Simulation summary

## baddeleyite (ZrO2), La on the Zr site adjacent to an O monovacancy, charge -2, spin 1/2, on the O site with 3 Zr at a mean 2.09 Å, about C1 symmetry
PBEsol on HSE06 geometries results
combined contribution of all lanthanum atoms to the net spin magnetisation: 0.03 electrons
combined contribution of all oxygen atoms to the net spin magnetisation: 0.31 electrons
combined contribution of all zirconium atoms to the net spin magnetisation: 0.66 electrons